First-principles data

NiAu<sub>2</sub>Zn<sub>3</sub> (P4/mmm) by PBEsol → softest optical mode frequency at q = 0 (negative if unstable) 55.13 cm⁻¹, ab-plane electron-phonon resistivity at 300 K 8.260 μΩ-cm, c-axis electron-phonon resistivity at 300 K 9.209 μΩ-cm, electron-phonon coupling parameter 0.415, electronic mean free path ℓ at 300 K 11.30 nm
VNICl<sub>3</sub> (P-1) by r²SCAN+D3(BJ) → softest optical mode frequency at q = 0 (negative if unstable) 45.29 cm⁻¹
Ni<sub>3</sub>InSn<sub>2</sub> (P6/mmm), (0001) in-plane biaxial strain of +3% by PBEsol → softest optical mode frequency at q = 0 (negative if unstable) 85.26 cm⁻¹
Y<sub>2</sub>HfGa<sub>5</sub> (I4mm) by PBEsol → softest optical mode frequency at q = 0 (negative if unstable) 63.72 cm⁻¹, ab-plane electron-phonon resistivity at 300 K 42.86 μΩ-cm, c-axis electron-phonon resistivity at 300 K 58.30 μΩ-cm, electron-phonon coupling parameter 0.444, electronic mean free path ℓ at 300 K 4.481 nm